Computed values

SOGGA gives Ta2TiZrSi4Ge4 (space group Pmm2) (remark: doubtful: it includes the strain energy of another functional's geometry) a formation enthalpy of -0.48 eV atom⁻¹. MACE-MPA-0 (machine-learned potential) gives PbMn2 (space group P-62m) a formation enthalpy of 0.51 eV atom⁻¹. SCAN predicts that Hf2TiSe3Te3 (space group Cm) (remark: doubtful: it includes the strain energy of another functional's geometry) has a formation enthalpy of -1.12 eV atom⁻¹. optB88-vdW predicts that PtAg15 (space group P-6m2) (remark: doubtful: it includes the strain energy of another functional's geometry) has a formation enthalpy of 0.02 eV atom⁻¹. HSE predicts that CrZrSi4C6 (space group Pmm2) (remark: doubtful: it includes the strain energy of another functional's geometry) has a formation enthalpy of 0.01 eV atom⁻¹. SCAN+rVV10 gives Ga2InTe4 (space group Pm) (remark: doubtful: it includes the strain energy of another functional's geometry) a formation enthalpy of -0.23 eV atom⁻¹. OFR2 predicts that PtRuCr2 (space group Pmmm) (remark: doubtful: it includes the strain energy of another functional's geometry) has a formation enthalpy of -0.01 eV atom⁻¹. BEEF-vdW gives SnBa3S4 (space group P4/mmm) a formation enthalpy of -1.80 eV atom⁻¹.